Crystal, Space group, Functional, Result
monoclinic Sc2OSe2, No. 12, HSE06, net magnetic moment μ 0.00 μ_B/atom
orthorhombic SiSeS, No. 46, HSE06, calculated energy gap 3.26 eV